First-principles data

With PET-OMat-S (machine-learned potential), we obtain for Cd5OTe4 in I-4m2 (at 0.5 GPa) a volume of 30.8 Å³/atom.
With AM05, we obtain for Ca2Co2Cu in Immm, #71 a net moment of 0.33 μB/atom.